DFT results

vdW-DF3-opt2 gives GeAs2Te4 (C2/m) a ρ_calc of 6.11 g cm⁻³ and an energy above the convex hull of competing phases of 4 meV atom⁻¹. In experiments on GeAs2Te4 (trigonal, R-3m), the density is 6.26 g/cm³ (X-ray density).

r²SCAN+U+rVV10 predicts that RbCoI4 (P-1) has a ρ_calc of 4.33 g cm⁻³ and an energy above the convex hull of competing phases of 103 meV atom⁻¹.

r2SCAN predicts that CdTe2 (Pa-3) has a ρ_calc of 6.47 g cm⁻³, an energy above the convex hull of competing phases of 65 meV atom⁻¹ and an atomization energy per atom of 2.18 eV atom⁻¹.

r2SCAN predicts that Li2MgSnS4 (Pna2_1) has a ρ_calc of 2.66 g cm⁻³ and an atomization energy per atom of 3.71 eV atom⁻¹.

r²SCAN+D4 predicts that WAsOF7 (P2_1/m) has a ρ_calc of 4.62 g cm⁻³.

r2SCAN predicts that LiAgGa2Te4 (I-4) has a ρ_calc of 5.24 g cm⁻³, an energy above the convex hull of competing phases of 0 meV atom⁻¹ and an atomization energy per atom of 2.94 eV atom⁻¹.

r²SCAN+rVV10 gives CuAuTe4 (P2/c) a ρ_calc of 8.00 g cm⁻³, an energy above the convex hull of competing phases of -12 meV atom⁻¹, an atomization energy per atom of 3.06 eV atom⁻¹ and a DOS at the Fermi level of 0.07 per eV per atom. Experimentally, CuAuTe4 (kostovite) has a density of 8.43 g/cm³.

r²SCAN+rVV10 predicts that Hg3S2 (C2/m) has a ρ_calc of 8.78 g cm⁻³ and an atomization energy per atom of 1.81 eV atom⁻¹.

r²SCAN+rVV10 gives Li2BaGeSe4 (I-42m) a ρ_calc of 4.41 g cm⁻³, an energy above the convex hull of competing phases of -27 meV atom⁻¹ and an atomization energy per atom of 3.88 eV atom⁻¹. When Li2BaGeSe4 (I-42m) is measured, the density is 4.431 g/cm³ (tetragonal, calculated from X-ray cell).

r2SCAN predicts that ScFe4As2 (P4_2/mnm) has a ρ_calc of 6.85 g cm⁻³, an atomization energy per atom of 4.44 eV atom⁻¹ and a DOS at the Fermi level of 0.45 per eV per atom.

r²SCAN+rVV10 predicts that BiSiSe3 (R-3) has a ρ_calc of 5.74 g cm⁻³, an energy above the convex hull of competing phases of -29 meV atom⁻¹ and an atomization energy per atom of 3.57 eV atom⁻¹.

r²SCAN+rVV10 predicts that Na2ThGeSe4 (P2/m) has a ρ_calc of 5.38 g cm⁻³, an energy above the convex hull of competing phases of 56 meV atom⁻¹ and an atomization energy per atom of 4.27 eV atom⁻¹.